DFT results

optB88-vdW predicts that Ni$_3$Pd$_3$In$_2$Sn$_4$ (space group Imm2) (remark: doubtful: it includes the strain energy of another functional's geometry) has an E$_{mix}$ (ref. Ni$_3$InSn$_2$ and Pd$_3$InSn$_2$, both P6/mmm) of 22.91 meV/atom.